Crystal & Symmetry & System & Method & Remark & Result \\
\hline
Ni & #225 & F at a vacancy trap site, FM state, F 9-fold coordinated to Ni & RPBE & - & smallest ħω of the three localized F modes in a rigid host lattice 16 meV; F vibrational energy ħω (middle of three modes, frozen host lattice) 16 meV; energy of the highest of the three local vibrational modes of F in a frozen host lattice 20 meV \\
Zr-doped ZnO (P63mc, 2.08% of Zn sites substituted, 8.8×10²⁰ cm⁻³) & - & periodic neutral impurities, r2SCAN lattice of the undoped host, spin-orbit coupling neglected & HSE06 on r2SCAN geometries & this method missed its lab check & calculated shift in band-gap energy when the undoped host is given as many electrons, balanced by a uniform positive background charge -0.192 eV; increase in the optical gap ΔE$_{g}$,opt (undoped host, equal electron density in jellium) 1.503 eV; optical mass of the pristine host at the same free-electron density with compensating jellium 0.479 m_0; Drude plasma frequency of the pristine host with the same electron concentration and a uniform compensating background 2.25 eV \\
intermediate complex in the ligand exchange RhCl(CO)$_{2}$ + AlI$_{3}$ → RhI(CO)$_{2}$ + AlClI$_{2}$ in the gas phase & - & 2S+1 = 1, both reactant-side and product-side bonds present & PW6B95-D3(BJ)//ωB97X-D3(BJ) & not checked against measurements & ΔH(298 K) relative to separated reactants -211.1 kJ/mol \\
ligand-exchange pathway from AlH(CH$_{3}$)$_{2}$ + Si$_{2}$H$_{6}$ to AlH$_{2}$(CH$_{3}$) + CH$_{3}$SiH$_{2}$SiH$_{3}$ in the gas phase & - & - & transition-state theory with Eckart tunneling on PW6B95-D3(BJ)//ωB97X-D3(BJ) & not checked against measurements & log10 k$_{HPL}$ at 100 °C (k in cm³/molecule/s) -26.4; log10 k$_{HPL}$ at 200 °C (k in cm³/molecule/s) -24.0; log10 k$_{HPL}$ at 300 °C (k in cm³/molecule/s) -22.3; log10 k$_{HPL}$ at 400 °C (k in cm³/molecule/s) -21.2 \\
gas-phase dissociative ionization e⁻ + GeMe2(CF3) → GeMe(CF3) + CH3⁺ + 2 e⁻ & - & - & ωB97M-V//ωB97X-D3(BJ) & not checked against measurements & 0 K thermochemical threshold energy 11.74 eV \\
CH$_{2}$NC(a) → CH$_{2}$(a) + CN(a), NiSi(111), Ni/Si termination & - & - & rev-vdW-DF2 & the surface itself rearranges & d$_{TS}$(N-C), breaking bond 2.46 Å; abs(ν$_{imag}$) at the TS, rigid slab 229 cm^-1; q$_{Bader}$(ads) at the TS -2.15 e; zero-point energy contribution to the forward activation barrier -0.12 eV \\
AlN(0001) with OH and H$_{2}$O coadsorbed in a 3:1 ratio and occupying all top-layer Al sites & - & band of the O-H stretch of hydrogen-bonded OH2 bonded to Al (the 2nd highest in wavenumber of 6 such; one mode per cell), slab model with a cell area of 1.0 nm² & r2SCAN+rVV10 & the slab has an unscreened polarization field; noisy force constants & Cartesian interatomic force constant along the bond 32.7 eV/Å² \\
the reaction SiI* → I* + Si* on Ru/Si-terminated CsCl-type RuSi(110) & - & - & optB88-vdW//rev-vdW-DF2 & not checked against measurements & energy of reaction with all species adsorbed separately -0.04 eV \\
a-Al$_{2}$O$_{3}$ slab with 7.2 surface OH per nm² & - & reaction GaCl3 → GaCl2* + Cl*, 1.11 nm² periodic slab model & ωB97M-V//r2SCAN+rVV10 & not checked against measurements; one patch of a glass that a learned potential made; other bonds change too; the slab has a lower form & energy of the adsorbed products relative to the separated reactants -1.99 eV \\
ligand-exchange pathway from HfI$_{4}$ + BH$_{3}$ to HfHI$_{3}$ + BH$_{2}$I in the gas phase & - & - & collision-limit rate theory on ωB97M-V//ωB97X-D3(BJ) & not checked against measurements; no saddle was found, and the real rate may be far lower & log10 of an upper bound on the high-pressure-limit rate coefficient in cm³ molecule⁻¹ s⁻¹ at 100 °C -23.3; log10 of an upper bound on the high-pressure-limit rate coefficient in cm³ molecule⁻¹ s⁻¹ at 200 °C -19.8; log10 of an upper bound on the high-pressure-limit rate coefficient in cm³ molecule⁻¹ s⁻¹ at 300 °C -17.6; log10 of an upper bound on the high-pressure-limit rate coefficient in cm³ molecule⁻¹ s⁻¹ at 400 °C -16.0 \\
dissociation of adsorbed SiClF$_{2}$ into adsorbed SiClF and F on the Co/Si-terminated CoSi(100) surface & - & - & RPBE//rev-vdW-DF2 & no saddle was found on the path; the top lies below the separated reactants or products & energy barrier of the proposed pathway from the adsorbed reactant 0.41 eV \\
splitting of surface-bound CH$_{2}$N into surface-bound CH$_{2}$ and one nitrogen adatom on the hafnium/nitrogen-terminated (100) face of HfN & - & - & RPBE//rev-vdW-DF2 & not checked against measurements; the program warned about an electronic state & energy of reaction with all species adsorbed separately 1.28 eV \\
amorphous InGaZnO4 of low density (5.24 g/cm³) & - & O atom (bonded to 1 In and 3 Ga; to 3 Ga without the defect; 2.66 Å from the defect) at interstitial H (charge -1; as H on metal; nearest metals Ga at 1.5 Å, Zn at 2.7 Å, Ga at 2.8 Å, Ga at 3.0 Å and In at 3.0 Å) & LAK on r2SCAN geometries & such values missed their lab check; a learned potential made the glass; usually not the lowest form at this charge & ¹⁷O C_Q 2.61 MHz \\
amorphous oxide of In and Zn in the atomic ratio 2:1 & - & O vacancy holding one H (charge 0; as H on metal; the missing O was bonded to 4 In; nearest metals In at 2.0 Å, In at 2.2 Å, In at 2.2 Å, In at 2.7 Å and Zn at 3.6 Å) & DFT (r2SCAN) & not checked against measurements; a learned potential made the glass; it may ionize in a larger cell; this form is never the stable one in HSE06 & standard deviation of the full EPR spectrum due to In, Ga and H hyperfine splittings 242.0 mT; standard deviation of the full EPR spectrum due to In, Ga and H hyperfine splittings excluding the largest-contributing nucleus 123.5 mT; normalized participation ratio of the spin density (~170-atom cell) 0.073 \\
SiO$_{2}$(101) (α-cristobalite, single SiOH: 4.9 nm⁻²) & - & C atom (in C6H18N3O3Sn; bonded to 3 H and N; one of 5 alike) of the adsorbed product of the step O-Sn(NMe2)3* + O3 → O-Sn(NMe2)2(NMeCH2-OOOH)* (earlier: Sn(NMe2)4 binds at O-H and loses NMe2 as HNMe2), surface concentration Γ = 0.61 nm⁻² & PBEsol ΔSCF on r2SCAN+rVV10 geometries & not checked against measurements; the product may have lower forms & C 1s core-electron binding energy shift (ΔCEBE) relative to C attached to 3 H and one N in gaseous Sn(N(CH3)2)4 0.35 eV \\
TiNCl3(a) → TiNCl2(a) + Cl(a) on TiN(100)-N/Ti & - & - & harmonic transition-state theory on r2SCAN+rVV10//rev-vdW-DF2 & the same calculation in rev-vdW-DF2 missed its lab check on barriers & log10 of the forward rate constant in s⁻¹ at 200 °C 5.3; log10 of the forward rate constant in s⁻¹ at 300 °C 6.6; log10 of the forward rate constant in s⁻¹ at 400 °C 7.5; log10 of the site-normalized backward rate constant in s⁻¹ at unit coverages, 300 °C 8.6 \\